Crystal & Space group & Functional & DOS near E$_{F}$ (about ±0.2 eV) [states/eV per atom] \\
\hline
Nb$_{3}$VCN$_{3}$ & Pmm2, #25 & DFT-r2SCAN & 0.532 \\